First-principles data

1. (101) face of α-cristobalite (SiO2) bearing 4.9 chlorine atoms per square nanometer, reaction MoCl5 → MoCl4* + Cl* (opening one of the surface's Si-O bonds), 1.63 nm² supercell, gas pressure 10 Pa: transition-state theory on rev-vdW-DF2//r2SCAN+rVV10 (remark: this method missed its lab check on sticking probabilities; a lower path may exist; the product can fall back, so it assumes a further step that takes 1 s; with estimated vibrations) log10(r_net / s⁻¹) per site at 150 °C, competing reactions neglected -36.6, log10(r_net / s⁻¹) per site at 250 °C, competing reactions neglected -29.9, log10(r_net / s⁻¹) per site at 350 °C, competing reactions neglected -26.2, log10(r_net / s⁻¹) per site at 450 °C, competing reactions neglected -24.2
2. bare ruthenium(0001), reaction RuO4 → RuO3* + O* at a full inhibitor layer of butyltrihydroxysilane (bound by Si(nBu)(OH)3 → SiC4H11O3* + ½ H2; 5.1 per nm²), less one molecule per cell,, 1.57 nm² supercell, gas pressure 10 Pa: transition-state theory on rev-vdW-DF2//r2SCAN+rVV10 (remark: not checked against measurements; from a constrained structure, not a true saddle; the adsorbed precursor is ionized, so this holds only at about one per cell; the reference layer relaxed to a lower form; the top may be a constrained point on the way into the layer; with estimated vibrations) log10(r_net / s⁻¹) per site at 150 °C, competing reactions neglected 0.2, log10(r_net / s⁻¹) per site at 250 °C, competing reactions neglected 0.4, log10(r_net / s⁻¹) per site at 350 °C, competing reactions neglected 0.4
3. bare copper(111), reaction [C4H10Si]H* + Ru(EtCp)2 → [C4H10Si]Ru(EtCp)* + EtCpH (Ru(EtCp)2 = bis(ethylcyclopentadienyl)ruthenium) at a full inhibitor layer of butylsilane (bound by SiH3(nBu) → SiC4H11* + ½ H2; 6.1 per nm²), 1.48 nm² supercell, gas pressure 10 Pa: transition-state theory on rev-vdW-DF2//r2SCAN+rVV10 (remark: not checked against measurements; from a constrained structure, not a true saddle; the final products' energy is unknown; with estimated vibrations) log10(r_net / s⁻¹) per site at 150 °C, competing reactions neglected -116.8, log10(r_net / s⁻¹) per site at 250 °C, competing reactions neglected -94.6, log10(r_net / s⁻¹) per site at 350 °C, competing reactions neglected -79.5
4. bare tantalum(110), reaction [C6H5N]H* + HfCl4 → [C6H5N]HfCl3* + HCl at a full inhibitor layer of aniline (bound by aniline → C6H6N* + ½ H2; 2.4 per nm²), 1.23 nm² supercell, gas pressure 10 Pa: transition-state theory on r2SCAN+rVV10 (remark: not checked against measurements; with estimated vibrations) log10(r_net / s⁻¹) per site at 150 °C, competing reactions neglected -4.5, log10(r_net / s⁻¹) per site at 250 °C, competing reactions neglected -3.9, log10(r_net / s⁻¹) per site at 350 °C, competing reactions neglected -3.4
5. amorphous Al2O3 with 7.2×10¹⁴ OH/cm², reaction O-[C3H9Si]* + MoO2(acac)2 → O-MoO(acac)2(O[C3H9Si])* (MoO2(acac)2 = bis(acetylacetonato)dioxomolybdenum) at a full inhibitor layer of (dimethylamino)trimethylsilane (bound by SiMe3(NMe2) + H* → SiC3H9* + C2H7N; 2.7 per nm²), less one molecule per cell,, 1.11 nm² supercell, gas pressure 10 Pa: transition-state theory on r2SCAN+rVV10 (remark: not checked against measurements; an unconfirmed saddle; crowded by its periodic images; one patch of a glass that a learned potential made; the slab has a lower form; with estimated vibrations) log10(r_net / s⁻¹) per site at 150 °C, competing reactions neglected -17.6, log10(r_net / s⁻¹) per site at 250 °C, competing reactions neglected -13.8, log10(r_net / s⁻¹) per site at 350 °C, competing reactions neglected -12.1
6. clean TiN (100) facet, reaction [C4H9S]* + GaMe3 → Me* + [C4H9S]GaMe2 (GaMe3 = trimethylgallium) at a full inhibitor layer of butanethiol (bound by BuSH → C4H9S* + ½ H2; 5.6 per nm²), 1.78 nm² supercell, gas pressure 10 Pa: transition-state theory on r2SCAN+rVV10 (remark: not checked against measurements; from a constrained structure, not a true saddle; in the adsorbed product the ligand only bridges to the surface; its electronic state is in doubt; the products lie above the transition state; the reference layer relaxed to a lower form; the separated products may be too high; the top may be a constrained point on the way into the layer; with estimated vibrations) log10(r_net / s⁻¹) per site at 150 °C, competing reactions neglected -21.8, log10(r_net / s⁻¹) per site at 250 °C, competing reactions neglected -16.8, log10(r_net / s⁻¹) per site at 350 °C, competing reactions neglected -14.1
7. model Ru native oxide: disordered RuO2 overlayer on Ru(0001), 3.8 OH per nm², reaction [C4H9S]* + HfCl4 → Cl* + [C4H9S]HfCl3 at a full inhibitor layer of butanethiol (bound by BuSH + OH* → C4H9S* + H2O; 3.8 per nm²), less one molecule per cell,, 1.57 nm² supercell, gas pressure 10 Pa: transition-state theory on r2SCAN+rVV10 (remark: not checked against measurements; from a constrained structure, not a true saddle; its electronic state is in doubt; one patch of a glass that a learned potential made; the reference layer relaxed to a lower form; the separated products may be too high; with estimated vibrations) log10(r_net / s⁻¹) per site at 150 °C, competing reactions neglected -16.9, log10(r_net / s⁻¹) per site at 250 °C, competing reactions neglected -9.7, log10(r_net / s⁻¹) per site at 350 °C, competing reactions neglected -5.9
8. bare a-HfO2, reaction MoO2Cl2 → MoO2Cl* + Cl* at a full inhibitor layer of aniline (bound by aniline → C6H6N* + H*; 1.7 per nm²), less one molecule per cell,, 1.19 nm² supercell, gas pressure 10 Pa: transition-state theory on rev-vdW-DF2//r2SCAN+rVV10 (remark: not checked against measurements; an upper limit; one patch of a glass that a learned potential made; the reference layer relaxed to a lower form; with estimated vibrations) log10(r_net / s⁻¹) per site at 250 °C, competing reactions neglected 4.2, log10(r_net / s⁻¹) per site at 400 °C, competing reactions neglected 3.9, log10(r_net / s⁻¹) per site at 550 °C, competing reactions neglected 1.1
9. (0001) surface of wurtzite CoO bearing 5.7 bridging OH groups per square nanometre, representing cobalt native oxide, reaction C4H12NOSi* + H* → C4H13NOSi at a full inhibitor layer of bis(dimethylamino)dimethylsilane (bound by SiMe2(NMe2)2 + H* → SiC4H12N* + C2H7N; 2.8 per nm²), supercell area of 1.40 nm²: transition-state theory on optB88-vdW//r2SCAN+rVV10 (remark: r2SCAN+rVV10 missed its lab check on layers' densities and losses; the saddle may be that of another motion; this method nearly closes the oxide's gap) log10(r_net / s⁻¹) per site at 150 °C, competing reactions neglected -4.9, log10(r_net / s⁻¹) per site at 250 °C, competing reactions neglected -0.1, log10(r_net / s⁻¹) per site at 350 °C, competing reactions neglected 2.8, log10(r_net / s⁻¹) per site at 450 °C, competing reactions neglected 4.5
10. Mo(110), with half a layer of O in threefold hollows (2×1), reaction C4H9S* → C4H9* + S* at a full inhibitor layer of butanethiol (bound by BuSH → C4H9S* + ½ H2; 5.0 per nm²), 1.82 nm² cell: transition-state theory on r2SCAN+rVV10 (remark: this method missed its lab check on layers' densities and losses; the loss may only thin the layer; the product can fall back, so it assumes a further step that takes 1 s; the products may lie far above their lowest places; with estimated vibrations) log10(r_net / s⁻¹) per site at 150 °C, competing reactions neglected -3.3, log10(r_net / s⁻¹) per site at 250 °C, competing reactions neglected -2.7, log10(r_net / s⁻¹) per site at 350 °C, competing reactions neglected -2.3, log10(r_net / s⁻¹) per site at 450 °C, competing reactions neglected -2.1
11. Cu2O(100) with 5.6 bridging OH per nm² (a model of copper's native oxide), reaction O-H* + Ru(EtCp)2 → O-Ru(EtCp)* + EtCpH (Ru(EtCp)2 = bis(ethylcyclopentadienyl)ruthenium), 1.43 nm² cell, gas at 10 Pa: transition-state theory on rev-vdW-DF2//r2SCAN+rVV10 (remark: this method missed its lab check on sticking probabilities) log10(r_net / s⁻¹) per site at 150 °C, competing reactions neglected -16.1
12. bare tungsten(110), reaction MoCl5 → MoCl4* + Cl* at a full inhibitor layer of pinacolborane (bound by HBpin → BC6H12O2* + ½ H2; 2.7 per nm²), less one molecule per cell,, 1.48 nm² supercell, gas pressure 10 Pa: transition-state theory on r2SCAN+rVV10 (remark: not checked against measurements; from a constrained structure, not a true saddle; other bonds change too; with estimated vibrations) log10(r_net / s⁻¹) per site at 250 °C, competing reactions neglected 4.1, log10(r_net / s⁻¹) per site at 400 °C, competing reactions neglected 4.1, log10(r_net / s⁻¹) per site at 550 °C, competing reactions neglected 4.0